Computed values

Co(TMEDA)Cl2 + SiH2Cl2 → CoH(TMEDA)Cl + SiHCl3 (ligand exchange, gas phase), tmeda: tetramethylethylenediamine by ωB97X-D3(BJ) => Co-Cl distance (reacting bond in the first reactant) 2.21 Å, Co-Cl Mayer bond order (reacting bond in the first reactant) 0.85, Hirshfeld charge on the Co in the first reactant 0.26 e, Si-H distance (reacting bond in the second reactant) 1.47 Å, Si-H Mayer bond order (reacting bond in the second reactant) 0.94, Hirshfeld charge on the Si in the second reactant 0.35 e
the gas-phase ligand exchange Co(CH2CHCH2)(CO)3 + TiCl4 → CoCl(CO)3 + Ti(CH2CHCH2)Cl3 by ωB97X-D3(BJ) => Co-Cl distance (new bond in the first product) 2.15 Å, Co-Cl Mayer bond order (new bond in the first product) 0.94, Hirshfeld charge on the Co in the first product 0.06 e, Ti-C distance (new bond in the second product) 2.15 Å, Ti-C Mayer bond order (new bond in the second product) 1.73, Hirshfeld charge on the Ti in the second product 0.38 e